DFT (r2SCAN) predicts that YbIn2O4 [C2/m] (remark: 4f levels left out) has a hole effective mass mh* harmonically averaged over directions of 1.675 mₑ.

DFT (r2SCAN) gives Ni9In2GaN3 [P-3m1] a D_calc of 8.700 g/cm^3, a mean NN distance of 2.059 Å, a unit-cell edge length a of 5.399 Å, a lattice parameter c of 6.575 Å and a Ni-site bond length averaged over the 2 nearest neighbours of 1.906 Å.

DFT (PBEsol) gives triclinic NiPtIr12 [P-1] (remark: without LO-TO splitting) a highest Γ-point phonon frequency of 206 cm⁻¹.

DFT (r2SCAN) predicts that rhombohedral Ag3Cu3Sn2 [R3m] (at 4.5 GPa) has a density of states within about 0.2 eV of the Fermi energy of 0.207 states/eV per atom.

SevenNet-l3i5 (machine-learned potential) predicts that tetragonal La6Cu2ZnAg3 [I4mm] has a lowest q = 0 optical phonon frequency ν_opt (minus sign if imaginary) of 37.27 cm⁻¹.

N12 predicts that hexagonal Ba2CuAgSb2 [P-6m2] (-1% uniaxial strain along [11-20]) has an E_strained − E_unstrained of 0.716 meV per atom and a stress along the uniaxial loading direction (positive for tension) of -0.800 GPa.

DFT (r2SCAN) gives tetragonal Pb5Bi2OSe [P4/mmm] a bulk elastic modulus of 50 GPa.

EAM (force field) gives rhombohedral MoCu [R-3m] a mean atomic volume of 15.2 Å3/atom.

SOGGA gives rhombohedral Mg2Cd3S3Se2 [R3m] a theoretical direct gap Eg,dir of 0.898 eV.

DFT (PBEsol) predicts that orthorhombic Co2Cu4AgMg [Pmm2] (on the lattice of Co2Cu4AgAl) has a mean NN distance of 2.489 Å and a Mg-site bond length averaged over the 12 nearest neighbours of 2.609 Å.

DFT (PBEsol) predicts that rhombohedral VTi5ZrN7 [R3m] has a density of states within about 0.4 eV of the Fermi energy of 0.453 states/eV per atom.

HSE06+D3 predicts that monoclinic C6H6BFO2 [P2_1/c] (+2% biaxial strain in the (010) plane) (remark: doubtful: two programs disagree under rVV10) has a hole effective mass mh* harmonically averaged over directions of 3.478 mₑ.